Calculated properties

Formula  Space group  System  Method  Result
MnZnTeO6  P-31c, trigonal  -  Boltzmann equation in r2SCAN+U  κC/(κP + κC) at T = 300 K (r2SCAN+U phonon BTE) 3.42 %; r2SCAN+U average phonon linewidth-to-frequency ratio at 300 K 1.4 %
HfBi2H  R3m  -  r2SCAN, intrinsic part, bands filled at 300 K  σSH (r2SCAN, spin ∥ spin current) 33 ħ/e S/cm; intrinsic spin Hall conductivity calculated with r²SCAN -63 ħ/e S/cm
AgBTe2  I-42d  (102) surface  DFT (r2SCAN)  surface energy γ 0.27 J/m²
Zn2CaO3 (110)  Immm, orthorhombic  -  DFT (r2SCAN)  surface energy γ 1.06 J/m²